Simulation summary

r²SCAN gives ferroelectric orthorhombic ZrO2 (space group Pca21) with 3.12% of the anion sites occupied by N and 3.12% by F (unstressed, Zr32O60N2F2 simulation cell, polarization switching of 32 f.u. along the lowest unconstrained path identified) (remark: not checked against measurements; its saddle is one of uniform reversal) a switching barrier of 43.1 meV per formula unit.

r2SCAN + T-matrix predicts that manganese at the silicon position (MnSi) in 3C-SiC (F-43m, no. 216) (charge-neutral, N↑ − N↓ = 3) (remark: not checked against measurements; leaves out scattering by the defect's spin or reorientation; rough, as its electronic state depends on the k-points; rough, as an atom is too loosely held to be harmonic; sensitive to a small gap between the defect's levels) has a lowest resonant phonon-scattering frequency (sharp or broad, from the scattering phase shifts) of 1.3 THz.

r2SCAN+rVV10 predicts that zb-GaN:Mg,Ta with Mg on 8.33% and Ta on 4.17% of cation sites (fully relaxed Ga42Mg4Ta2N48 supercell, one special quasi-random structure) has a volume per cation site of 23.12 Å³.

ωB97M-V//ωB97X-D3(BJ) gives the gas-phase dissociative electron attachment e⁻ + Se(OH)(OtBu) → Se(OH)⁻ + OtBu (remark: not checked against measurements) a thermochemical threshold energy at 0 K of 0.76 eV.

RPBE on r2SCAN geometries predicts that dissolved Pt in MoP (P-6m2, no. 187) (Δμi ≤ 0 and vacancy E_f ≥ 0 as the only bounds on the rich limits, no limits from other compounds) (remark: the same calculation in r2SCAN missed its lab check; this route is in doubt) has an equilibrium activation energy of diffusion by Mo vacancies, from its most stable site (Mo-rich) of 5.86 eV and an equilibrium activation energy of diffusion by Mo vacancies, from its most stable site (P-rich) of 4.17 eV.

r2SCAN-D4/SMD//B3LYP-D4 gives oxidation of the SiH3-H Si-H bond by H2O2 in F⁻-containing aqueous solution (explicit solvation +3 H2O, 1 M etchant, components pre-bound, alternative to the lowest path located, stepwise oxidation) (remark: this method missed its lab check) a Gibbs energy barrier at 25 °C (largest rise from the reactants or any minimum reached first) of 82.2 kJ/mol.

RPBE//rev-vdW-DF2 predicts that *Co(CO)3(NO) → *Co(CO)2(NO) + *CO on CoAl(110) (Al/Co-terminated, Co precoverage 17.6 nm⁻²) (0.91 nm² surface supercell) (remark: may include the slab's own magnetism; only an estimate, as no saddle converged; the clean surface's value is doubtful; further bonds break past the saddle) has an energy of the transition state less that on the clean surface, both relative to the gas of 0.32 eV.

G0W0@ωB97X-D3(BJ)//ωB97X-D3(BJ) predicts that gaseous In(CH2SiMe3)Cl2 (name: dichloro(trimethylsilylmethyl)indium) (remark: not checked against measurements) has a binding energy of occupied level 14 (counted from the highest, with levels of like energy grouped) of 23.5 eV, a binding energy of occupied level 15 (counted from the highest, with levels of like energy grouped) of 23.5 eV, a binding energy of occupied level 16 (counted from the highest, with levels of like energy grouped) of 24.1 eV, a binding energy of occupied level 17 (counted from the highest, with levels of like energy grouped) of 25.4 eV, a binding energy of occupied level 18 (counted from the highest, with levels of like energy grouped) of 25.4 eV and a binding energy of occupied level 19 (counted from the highest, with levels of like energy grouped) of 25.6 eV.